Simulation summary

Within optB86b-vdW on r2SCAN geometries, Ge in solid solution in cubic CNb (Fm-3m) (element-rich limits at μi = μi(pure element) or where a vacancy formation energy reaches zero, other compounds neglected) (remark: the same calculation in r2SCAN missed its lab check; this route is in doubt) is found to have a Nb-rich equilibrium activation enthalpy of diffusion via V_Nb, with its most stable site as the zero of energy of 7.84 eV, a Q (V_C mechanism, equilibrium, Nb-rich, from the most stable site) of 3.37 eV, a Q (V_Nb mechanism, equilibrium, C-rich, from the most stable site) of 7.71 eV and a C-rich equilibrium activation enthalpy of diffusion via V_C, with its most stable site as the zero of energy of 3.75 eV.
Within LAK on r2SCAN geometries, an O atom (bonded to 3 Ga; 2.78 Å from the defect) at an O vacancy holding two H (charge +2; as one H on metal and a hydroxyl; the missing O was bonded to 3 Ga; nearest metals Ga at 1.7 Å, Ga at 2.1 Å, Ga at 2.9 Å, Ga at 3.3 Å and Ga at 3.4 Å) in amorphous Ga2O3 (remark: such values missed their lab check; a learned potential made the glass) is found to have a ¹⁷O NMR quadrupolar coupling parameter C_Q of 5.96 MHz.
Within r2SCAN+rVV10, the band of the bend of CH bonded to two C and Ru (mixed with the C-C stretch of CH bonded to two C and Ru; the 3rd highest in wavenumber of 6 such; 2 modes per cell) at the reacting site before the step O-Ru(C5H5)(CO)2* + H2O → O-Ru(OH)(CO)2* + CpH (earlier: RuCpEt(CO)2 binds at O-H and loses Et as C2H6) on α-cristobalite SiO2(101) with 4.9 single silanols per nm² (1.6 nm² cell) is found to have a proportion of the band due to the named motion of 70 %.
A nearest-neighbor B_N–Si_B pair in hexagonal BN (at the measured lattice, charge 0, spin 1/2, about Cs symmetry, nucleus: N with 3 B at 1.43 to 1.46 Å, 2.73 Å from the atom with the most spin, mean of 2 alike) was studied in DD-PBE0 on HSE06 geometries, where its isotropic part of the nitrogen-14 hyperfine tensor equals -0.06 MHz, its dipolar hyperfine coupling T of ¹⁴N (A∥ = A_iso + 2T) equals 0.82 MHz, its ¹⁴N nuclear quadrupole coupling constant equals 0.48 MHz and its net unpaired spin inside the atomic Voronoi polyhedron equals 0.015 electrons.